compound; symmetry; method; result
Co2BaCsBr8; #2; r²SCAN+U+rVV10; conduction-band effective mass along a 20 mₑ
HfNiTe; #63; r²SCAN+rVV10; "mean Bader charge on nickel atoms -1.01 e; mean Bader charge on hafnium atoms 1.67 e; mean Bader charge on tellurium atoms -0.66 e"